{"formula": "(001)-oriented RuPt2 surface", "sg": "No. 139", "case": "11.7 Å slab", "xc": "GGA-PBEsol", "calculated band gap [eV]": 0.00}